Computed values

Q: What does band alignment (HSE06, as a correction to r²SCAN) give for the (001) surface of Ag2CdO4 (space group I41/a) (against: water)?
A: The HSE06 driving force for photocatalytic H₂ evolution at pH 7 is -0.98 eV, the E(O₂/H₂O) − EV (HSE06, pH 7) is 1.90 eV and the min(HER margin, OER margin) at pH = 7 from HSE06 is -0.98 eV.